Calculated properties

DFT-HSE06 predicts that GaN (wurtzite), Ca content 16.7% and Zr content 16.7% of cation sites (σ = 0, single SQS configuration, Ga₃₂Ca₈Zr₈N₄₈) (remark: not checked against measurements) has an a lattice parameter of 3.362 angstrom and a c of 5.301 angstrom. HSE06 on r2SCAN geometries predicts that an O atom (bonded to 3 In and 1 Ga; 3.19 Å from the defect) at interstitial H (charge -1; as a hydroxyl; nearest metals Ga at 2.4 Å, In at 2.6 Å, In at 2.7 Å, Ga at 2.8 Å and Ga at 2.9 Å) in amorphous ternary oxide containing indium and gallium in a mole ratio of 1 to 1 (remark: such values missed their lab check; a learned potential made the glass; the structure isn't a minimum in HSE06; metals trap two of the electrons, and in HSE06 such forms are almost never as stable as charge +1; includes a lasting rearrangement of the glass) has a NQCC C_Q for ¹⁷O of -3.09 MHz.